Calculated properties

With HISS, we obtain for the (0 0 1) surface plane of Sc2ZnN (space group Cmcm, orthorhombic) (6.6 Å film) a theoretical band-gap energy of 0.00 eV.
Calculations on Te-site Se (SeTe) in Hf5Te4 (space group I4/m, tetragonal) (1 in 12) with PET-MAD-S 1.6 (machine-learned potential) yield a substitution energy of -0.64 eV.
With HSE06 hybrid DFT, we obtain for the (1 0 0) surface plane of CaAuBi2 (space group I4/mmm, tetragonal) (4.7 Å film) a theoretical band-gap energy of 0.00 eV.
With MACE-MPA-0 (machine-learned potential), we obtain for the neutral Cd vacancy (VCd) in CdZn3S3Se (space group P3m1, trigonal) (32-atom cell, from the pure elements) a formation energy of 2.68 eV.
Calculations on the (1 0 0) surface plane of AlB2N2P (space group I-4m2, tetragonal) (7.4 Å film) with HSE06 hybrid DFT yield a theoretical lowest direct band-gap energy E_dir of 1.720 eV.
Calculations on a neutral Hf-on-Pt antisite (HfPt) (site 1 of 2) in HfPt4Se10 (space group P-3m1, trigonal) (45-atom cell) with r²SCAN+D3(BJ) yield an average outward displacement of the defect's nearest neighbors of 0.162 angstrom and a maximum host-atom displacement of 0.215 angstrom.
With MACE-MPA-0 (machine-learned potential), we obtain for Sc6BiO12 (space group R-3) a K0 of 142 GPa.
With DFT (PBEsol), we obtain for Si-site In (InSi) (site 1 of 6) in SnSi6C4Ge3 (space group P1, triclinic) (1 in 18) a substitution energy of -0.85 eV.